Calculated properties

formula & space group & system & theory & remark & result \\
\hline
W2NbTaSe8 & No. 156 & vanadium replacing W (site 2 of 2), substituted fraction x = 1/8 & HSE06 & doubtful: the cells may differ in a second way, such as a distortion that only some of them made, so their differences needn't come from the stated change & DOS within ~0.4 eV of E_F 0.352 states/eV per atom \\
TiTaNi2Si2 & Amm2 & - & MS-B86bl & - & DOS within ~0.4 eV of E_F 0.603 states/eV per atom \\
TaNb5Co7 & R3m & - & TASK & doubtful: the cells may be in different spin or electronic states, so their differences needn't come from the stated change & DOS within ~0.4 eV of E_F 1.145 states/eV per atom \\
TiZrN2 & No. 99 & - & PBEsol & - & DOS within ~0.4 eV of E_F 0.396 states/eV per atom \\
Pt7Sn & Fm-3m & neutral Pt vacancy (next to 12 Pt), 32-atom cell & BEEF-vdW & - & DOS within ~0.4 eV of E_F 1.034 states/eV per atom \\
Ti2LaSrO6 & No. 121 & neutral La on the Sr site (LaSr), 40-atom simulation cell & HSE06 & - & DOS within ~0.4 eV of E_F 0.268 states/eV per atom \\
Ti2PSb & P63/mmc & Cd substituting for Sb, 25% Cd & HSE06 & - & DOS within ~0.4 eV of E_F 0.402 states/eV per atom \\
Ti2Zr3Mg & No. 123 & - & HSE06 & - & DOS within ~0.4 eV of E_F 0.777 states/eV per atom \\
Ruddlesden–Popper TiPrNaO4 & - & S replacing O (SO) (5-fold site), doped with 12.5% sulfur & PBEsol & - & DOS within ~0.4 eV of E_F 0.840 states/eV per atom; spin polarization near the Fermi level 96.78 %; cell spin magnetic moment 3.982 μB; largest local spin magnetic moment μ_spin 1.911 μB \\
Sn2Zn2Ca & No. 69 & - & r2SCAN & - & DOS within ~0.4 eV of E_F 0.197 states/eV per atom \\
Ti6BSb2 & No. 189 & Mo replacing Ti (MoTi) (14-fold site), substituted fraction x = 1/18 & r2SCAN+D3(BJ)-ATM+SOC & - & DOS within ~0.4 eV of E_F 0.731 states/eV per atom \\
RhAg2SrF8 & No. 10 & neutral vacant Ag site (VAg), 36-atom simulation cell & r2SCAN+D3(BJ) & - & DOS within ~0.4 eV of E_F 0.389 states/eV per atom; spin polarization near the Fermi level -54.07 %; cell spin magnetic moment 2 μB; largest local spin magnetic moment μ_spin 0.540 μB \\
RhWNb6 & No. 139 & neutral vacant W site (VW), 32-atom simulation cell & PBEsol & - & DOS within ~0.4 eV of E_F 0.876 states/eV per atom \\
GaAg2CaS4 & No. 121 & Te replacing S (TeS), substituted fraction x = 1/16 & LDA & - & DOS within ~0.4 eV of E_F 0.227 states/eV per atom \\
Ba3AlSn2O9 & P-3m1 & - & r2SCAN-L & - & DOS within ~0.4 eV of E_F 0.593 states/eV per atom \\
Al9Ni2Sr & No. 191 & neutral vacant Al site (VAl) (2-fold site), 24-atom simulation cell & WC & - & DOS within ~0.4 eV of E_F 0.278 states/eV per atom \\